First-principles data

DD-PBE0 on HSE06 geometries gives P on Al's site in wurtzite AlN (P63mc) (charge +1, spin 1/2, about Cs symmetry, nucleus: Al with 4 N at 1.86 to 1.93 Å, 3.15 Å from the atom with the most spin, mean of 2 alike) (remark: this charge is never the stable one; the isotropic part lacks core polarization) an isotropic ²⁷Al hyperfine coupling a of 25.5 MHz and an axial ²⁷Al hyperfine coupling b (A∥ = a + 2b) of 1.93 MHz.
HSE06 predicts that the complex formed by a vacant aluminum site and substitutional germanium on the aluminum site (VAl–GeAl) in alpha-Al2O3 (charge 0, spin 1, about C1 symmetry, nucleus: Al with 6 O at 1.82 to 1.99 Å, 1.94 Å from the atom with the most spin) (remark: the ground state is unsure; the isotropic part lacks core polarization) has an isotropic ²⁷Al hyperfine coupling a of -11.3 MHz and an axial ²⁷Al hyperfine coupling b (A∥ = a + 2b) of 0.63 MHz.